* Sn4Si9C [Cm], -0.8% [001] uniaxial strain: BEEF-vdW E_strained − E_unstrained 0.647 meV per atom, uniaxial stress (+ tensile, − compressive) -1.132 GPa
* BaNpO3 [Pm-3m]: SevenNet-l3i5 (machine-learned potential) bulk elastic modulus 119 GPa
* SbAs3Se6 [P21/m]: r²SCAN+D3(BJ) heat of formation -0.15 eV per atom
* TiIrNi2Ge2 [P4mm]: r²SCAN elastic stiffness c33 306.1 GPa, elastic stiffness c44 15.72 GPa, Poisson's ratio (Voigt–Reuss–Hill average) 0.416, longitudinal wave velocity of the polycrystalline aggregate 4.830 km s⁻¹, transverse wave speed cT in a polycrystalline solid 1.827 km s⁻¹, elastic Debye temperature θD 259.1 K
* SrSbAsO6 [P-31m]: HSEsol median optical excitation energy 11.64 eV
* Ti3CoPt2Si3 [P3m1], +1% equibiaxial strain in (0001): GGA-PBEsol density of states within about 0.2 eV of the Fermi energy 0.578 states/eV per atom, E_strained − E_unstrained 1.924 meV per atom, average in-plane normal stress (+ tensile, − compressive) 1.997 GPa
* Nb4FeIr3 [I4/mmm]: SevenNet-0 (machine-learned potential) Voigt–Reuss–Hill shear modulus 25.28 GPa, Young's modulus (Voigt–Reuss–Hill average) 72.88 GPa, elastic stiffness c11 230.5 GPa, elastic stiffness c12 169.9 GPa, elastic stiffness c13 221.0 GPa, elastic stiffness c33 315.4 GPa
* Sb3NbO7 [C2221]: DFT-LDA electron band mass 0.56 m0